* cubic ordered Cs₀.₂₅K₀.₇₅Br (space group Im3̄m), Se_Br, 12.5% Se: PBEsol net spin moment of the cell 1 μB, largest spin moment on one atom 0.466 μB
* hexagonal Ti₂Ga (space group P6₃/mmc), Zn_Ga, 1 in 12: PBE density of states within about 0.4 eV of the Fermi level 1.122 states/eV per atom
* tetragonal MgCuAs(001) (space group P4/nmm), 19.0 Å film: PBE density of states within about 0.2 eV of the Fermi level 0.084 states/eV per atom
* WMoTe4, Br substituting for Te (next to 2 Mo and 1 W) in a sheet, 6.25% Br: PBEsol work function 3.7 eV